{"compound": "HfSiO4", "space_group": "I41/amd", "system": "Sr on Si's site", "method": "HSE", "remark": "this charge state isn't settled", "nearest-neighbour distance d_NN of Sr (neighbour: O), charge 0 [Å]": 2.18, "off-centre displacement of the Sr atom at charge 0 [Å]": 0.80, "nearest-neighbour distance d_NN of Sr (neighbour: O), charge -2 [Å]": 2.16, "off-centre displacement of the Sr atom at charge -2 [Å]": 0.72}
{"compound": "ZrSiO4", "space_group": "I41/amd", "system": "Sr on Si's site", "method": "r²SCAN", "remark": "this charge state isn't settled", "nearest-neighbour distance d_NN of Sr (neighbour: O), charge +1 [Å]": 2.27, "off-centre displacement of the Sr atom at charge +1 [Å]": 0.86}
{"compound": "Pb2ZrTiO6", "space_group": "#160", "system": "strontium substituting for lead (Sr(Pb)), on the 3a site with 9 O neighbours at a mean 2.77 Å", "method": "r²SCAN", "remark": "this charge state isn't settled", "nearest-neighbour distance d_NN of Sr (neighbour: O), charge +4 [Å]": 2.58, "off-centre displacement of the Sr atom at charge +4 [Å]": 0.22}